1. B1 LaP, applied [110]–[001] shear of +2.4%: WC (remark: doubtful) average DOS within approximately ±0.2 eV of the Fermi level 0.115 states/eV per atom